Calculated properties

α-cristobalite SiO2(101) with 4.9 single silanols per nm², reaction O-GaMe2* + glycol → O-GaMe(OCH2CH2OH)* + CH4 (co-reactant's ligand exchange; following O-H* + GaMe3 → O-GaMe2* + CH4; the grafted Ga is bonded to one O and one OH of the surface), 1.63 nm² cell | rev-vdW-DF2//r2SCAN+rVV10 (remark: not checked against measurements; includes a rearrangement of the surface) | adsorption energy E_ads of the reactant (negative = exothermic): -1.19 eV